First-principles data

gas-phase dissociation TaMeCl2 → TaMeCl + Cl
functional: ωB97M-V//ωB97X-D3(BJ)
remark: not checked against measurements; a ground state's spin is unsure
0 K bond dissociation energy: 5.15 eV

the gas-phase dissociation Si(nPr)(OMe)2 → Si(nPr)(OMe) + OCH3
functional: ωB97M-V//ωB97X-D3(BJ)
remark: not checked against measurements
0 K bond dissociation energy: 3.18 eV

InGaZnO4 (space group P2/m), Hf on In's site next to a vacancy of O, with its cations ordered, on the In site with 6 O neighbours at a mean 2.19 Å and the O site with 3 In + 1 Zn neighbours at a mean 2.12 Å, net spin 1 μB at charge +2 and 0 μB at charge +1, in a metastable form at charge +2
functional: DD-r2SCAN + one-dimensional multiphonon theory with HSE06 coupling
remark: one charge is never the lowest (negative U); the pair isn't bound at some charges; one vibration describes it poorly; from an extrapolated curve; near or past the s-wave limit, so it only shows fast capture; such values missed their lab check badly, and real capture can be far faster
electron capture cross section by direct multiphonon emission at room temperature for the defect in charge state +2: 7.9e-12 cm²

anatase-phase TiO2 in which 1 Y and 1 Sb replace Ti atoms in a cell of 8 formula units, space group P1, fully optimized lattice, most stable atomic arrangement found, axes referred to ideal anatase with a ≤ b
functional: r2SCAN+rVV10
remark: this method missed its lab check; functionals disagree on whether it's polar; the cell is polar, so this may be a frozen ferroelectric's response
polar soft-mode frequency ωSM along a: 263 1/cm
b-axis soft-mode frequency: 99 1/cm
soft phonon frequency for polarization along c: 279 1/cm
soft-mode share of the a-axis lattice permittivity: 0.18
soft-mode share of the b-axis lattice permittivity: 0.17
proportion of the ionic dielectric response along c arising from the soft phonon: 0.14

gaseous Ru(CO)3(PH3), name: tricarbonyl(phosphine)ruthenium
functional: ωB97X-D3(BJ)
net Hirshfeld charge on the Ru atom: 0.10 e
minimum Hirshfeld charge on a single CO ligand: -0.13 e
highest net charge on an individual carbonyl ligand from Hirshfeld population analysis: -0.05 e
Hirshfeld (stockholder) charge on the phosphane ligand: 0.21 e

pristine Mo(110), surface Mo atom (bonded to 10 Mo, and to 2 C and N of the adsorbate; level with the adsorbate-free surface's top heavy atom) beside the adsorbed product of the step aniline → NHPh* + H* (aniline dissociates at a bond to H), coverage = 0.89/nm2
functional: r2SCAN ΔSCF on r2SCAN+rVV10 geometries
remark: its lab check passed, but had no case like this; the product may have lower forms
binding energy Eb of the molybdenum 3d5/2 level with respect to the Fermi energy after calibration to one experimental line: 227.77 eV
EB(Mo 3d5/2) − EB(substrate Mo 3d5/2): -0.13 eV
Mo 3d5/2 core-level shift excluding final-state screening, relative to the same line of the substrate: -0.04 eV
ΔBE_final(Mo 3d5/2) vs. substrate peak: -0.09 eV

gas-phase dissociative ionization e⁻ + tBuCHO → CH3C(CH2)(CH3)CHO⁺ (rearranged) + H + 2 e⁻, parent molecule: 2,2-dimethylpropanal
functional: B2GP-PLYP-D3(BJ)//ωB97X-D3(BJ)
remark: this method's mean absolute error is over its lab check's limit
thermochemical threshold at 0 K: 10.96 eV

amorphous In-Ga-Zn oxide (In:Ga:Zn = 5:1:6), Zn atom (bonded to 4 O; 3.28 Å from the defect) at interstitial H (charge -1; as H on metal; nearest metals Ga at 1.6 Å, Ga at 2.4 Å, Zn at 2.4 Å, Zn at 2.9 Å and In at 3.2 Å)
functional: HSE06 on r2SCAN geometries
remark: such values missed their lab check; a learned potential made the glass; usually not the lowest form at this charge
⁶⁷Zn quadrupole coupling constant (C_Q): 21.8 MHz

cleavage of the Si–O bond by H2O2 (O–O bond retained) in water for the Si(OSiH3)2F-OSiH3 cluster model of SiO2, plus 3 explicit H2O, etchant conc. 1 M, proceeding associatively
functional: ωB97M-V/SMD//B3LYP-D4
remark: this method missed its lab check
Gibbs free energy of activation ΔG‡ at 25 °C for the greatest climb from the reactants or any previously reached minimum: 80.2 kJ/mol
decadic logarithm of the Eyring–Polanyi rate per bond in s⁻¹ at 25 °C with etchant at 1 mol dm⁻³: -1.3
dilute-limit log k at 25 °C (k = second-order Eyring rate constant per bond in M⁻¹ s⁻¹): -1.3

rutile TiO2 with 1 N for O and 1 F for O in 16 formula units, lowest arrangement found, stress-free, space group Fmm2, the ideal rutile cell's axes a ≤ b, single domain at 0 K and fixed strain
functional: DFT (LDA)
remark: the same calculation in r2SCAN+rVV10 missed its lab check; functionals disagree on how polar it is; the cell is polar, so this may be a frozen ferroelectric's response; undoped rutile TiO2 comes out much too soft
dielectric constant along c between fields of ±1 MV/cm: 215
c-axis induced polarization at E = 1 MV/cm: 18.93 μC/cm2
energy stored per unit volume in a 1 MV/cm field parallel to c: 8.37 J/cm³

Sn on Ga's site with added F near the interface of amorphous Al2O3 on amorphous InGaZnO4, 2.5 Å into the amorphous InGaZnO4 from interface 1
functional: DFT-HSE06
remark: one site in one model; shallow levels aren't counted; includes a wider rearrangement of the stack
most stable charge state over the full EF range of the a-InGaZnO4 bandgap: 0.00 e

pristine Ir(111), Ru atom (in C5H5Ru; bonded to 5 C, and to 3 Ir of the surface) of the adsorbed product of the step RuCp2 → Ru(C5H5)* + C5H5*, coverage = 0.98/nm2
functional: r2SCAN ΔSCF on r2SCAN+rVV10 geometries
remark: not checked against measurements; the product may have lower forms; less sure for a transition metal in a compound
core-level Ru 3d5/2 binding-energy shift (relative to Ru bonded to 10 C in gaseous RuCp2, after adding the adsorbate-free surface's work function): -0.49 eV
initial-state part of the Ru 3d5/2 shift (relative to Ru bonded to 10 C in gaseous RuCp2, after adding the adsorbate-free surface's work function): 2.79 eV
final-state (screening) part of the Ru 3d5/2 shift (relative to Ru bonded to 10 C in gaseous RuCp2, after adding the adsorbate-free surface's work function): -3.28 eV

the aqueous cleavage of the Si-N bond of Si(CH3)(NH2)2-NHSiH3 (a cluster model of SiCN) by water, 3 further explicit waters, in pure water, associative path
functional: ωB97M-V/SMD//B3LYP-D4
remark: this method missed its lab check
ΔG of the reactant complex vs. separated reactants (25 °C): 12.7 kJ/mol
G_rel of the 1st TS (forming Si–O bond, 25 °C, zero at separated reactants): 76.5 kJ/mol
relative Gibbs energy of intermediate 1 (adduct, 25 °C, separated reactants = 0): -2.4 kJ/mol
Gibbs free energy of the second transition state (H transfer) relative to the separated reactants at 25 °C: 43.4 kJ/mol
Gibbs free energy change from the separated reactants to the second intermediate, an adduct, at 25 °C: 32.1 kJ/mol
ΔG(INT3, adduct) vs. separated reactants at 25 °C: 19.0 kJ/mol

the reaction CH3* → CH2* + H* on Al/Sc-terminated Al3Sc(111)
functional: RPBE//rev-vdW-DF2
energy barrier for the surface reaction from the adsorbed initial state: 1.11 eV

ZB Al0.67Sc0.33N containing 4.17% zinc and 4.17% titanium (cation basis), relaxed lattice parameters and positions (zero stress), one Al28Sc16Ti2Zn2N48 SQS, no configurational averaging
functional: HSE06 on r2SCAN+rVV10 geometries
remark: not checked against measurements
energy above the wurtzite phase: 112.1 meV per formula unit

amorphous In-Ga-Zn-O (In:Ga:Zn = 4:1:1), O atom (neighbours Ga at 1.95 Å (which has 4 O), Zn at 1.99 Å (4 O), In at 2.22 Å (4 O), In at 2.27 Å (6 O); 2.79 Å from the defect) at an O vacancy (charge +1; the missing O was bonded to 4 In; nearest metals In at 1.8 Å, In at 2.1 Å, In at 2.2 Å, In at 2.6 Å and In at 3.6 Å)
functional: HSE06 on r2SCAN geometries
remark: not checked against measurements; a learned potential made the glass; this form is never the stable one in HSE06
¹⁷O Fermi contact term: -60.9 MHz
¹⁷O hyperfine tensor eigenvalue closest to zero: -47.8 MHz
principal ¹⁷O HFCC (middle in magnitude): -48.0 MHz
¹⁷O hyperfine tensor eigenvalue of greatest magnitude: -86.8 MHz

gas-phase dissociative ionization e⁻ + Ga(allyl)Me2 → Ga(allyl)Me⁺ + CH3 + 2 e⁻
functional: ωB97M-V//ωB97X-D3(BJ)
remark: not checked against measurements
thermochemical threshold at 0 K: 9.08 eV

model of the native oxide film on cobalt, wurtzite CoO(0001) with bridging OH at a surface density of 5.7 nm⁻², reaction O-H* + HfCl4 → O-HfCl3* + HCl at a full inhibitor layer of acetylacetone (enol) (bound by Hacac + OH* → C5H7O2* + H2O; 2.8 per nm²), 1.40 nm² supercell, gas pressure 10 Pa
functional: transition-state theory on rev-vdW-DF2//r2SCAN+rVV10
remark: not checked against measurements; from a constrained structure, not a true saddle; the products lie above the transition state; this method nearly closes the oxide's gap; with estimated vibrations
log10 of the net rate per site in s⁻¹ at 150 °C, ignoring competing reactions: 4.1
log10 of the net rate per site in s⁻¹ at 250 °C, ignoring competing reactions: 4.1
log10 of the net rate per site in s⁻¹ at 350 °C, ignoring competing reactions: 4.1

cubic tantalum monocarbide (TaC) (space group #225), one N atom captured by the C monovacancy
functional: RPBE on rescaled r2SCAN geometries
remark: not checked against measurements
log₁₀(N_vac/N_host) for a trapped N fraction of 0.5 at T = 100 °C: -66.5
log₁₀(N_vac/N_host) for a trapped N fraction of 0.5 at T = 400 °C: -36.9
log₁₀(N_vac/N_host) for a trapped N fraction of 0.5 at T = 800 °C: -23.1

a 5-layer stack of MoS2 in AbA BcB AbA CaC AcA stacking, sites lettered from the bottom, anions in capitals
functional: r2SCAN+rVV10
remark: not checked against measurements
conduction band edge at K with respect to the vacuum level above the slab: -4.387 eV
layer 1 character of the conduction-band minimum (bottom layer = 1): 0.00 %
layer 2 character of the conduction-band minimum (bottom layer = 1): 0.00 %
layer 3 character of the conduction-band minimum (bottom layer = 1): 0.00 %
layer 4 character of the conduction-band minimum (bottom layer = 1): 100 %
layer 5 character of the conduction-band minimum (bottom layer = 1): 0.00 %

bare W(110), reaction Hf(MeCp)2Me(OMe) → Hf(MeCp)2(OMe)* + Me* (Hf(MeCp)2Me(OMe) = methoxo(methyl)bis(methylcyclopentadienyl)hafnium) at a full inhibitor layer of pyridine (bound by pyridine → C5H4N* + ½ H2; 4.7 per nm²), 1.48 nm² cell, gas at 10 Pa
functional: transition-state theory on r2SCAN+rVV10
remark: not checked against measurements; from a constrained structure, not a true saddle; the final products' energy is unknown; with estimated vibrations
log10 of the net rate per site in s⁻¹ at 150 °C, ignoring competing reactions: -52.8
log10 of the net rate per site in s⁻¹ at 250 °C, ignoring competing reactions: -43.7
log10 of the net rate per site in s⁻¹ at 350 °C, ignoring competing reactions: -37.5

gas-phase reaction ZnHF → ZnH + F
functional: ωB97M-V//PBE0-D3(BJ)
bond dissociation enthalpy at 298 K: 535.4 kJ/mol
ΔrG (298 K, 1 bar): 497 kJ/mol
ΔrG (500 K, 1 bar): 470 kJ/mol
ΔrG (700 K, 1 bar): 444 kJ/mol

Si3Ge (space group P-4m2) with substitutional P occupying 6.25% of the Ge sublattice (7.5×10²⁰ atoms/cm³), ordered-alloy model without spin-orbit coupling, periodic arrangement of neutral dopant atoms, undoped bulk r2SCAN cell dimensions
functional: LAK on r2SCAN geometries
remark: not checked against measurements
ΔEV on doping (host-core aligned): -0.066 eV
spectral weight retained by the valence band edge: 98 %
P contribution to the valence band maximum: 1.3 %
doping-induced conduction band edge shift (aligned at the host cores): -0.076 eV
Bloch character retained by the conduction band edge: 97 %
P contribution to the conduction band minimum: 4.6 %

Hf0.5Zr0.5O2 in the antipolar Pbca structure with a cation-site Si doping level of 6.25%, εxx = εyy = +3% referred to the polar phase's (111) plane, this phase's own lowest-energy orientation, one SQS realization, Hf15Zr15Si2O64
functional: HSE06 on r2SCAN+rVV10 geometries
remark: not checked against measurements
excess energy over the monoclinic thin film: 93.9 meV per formula unit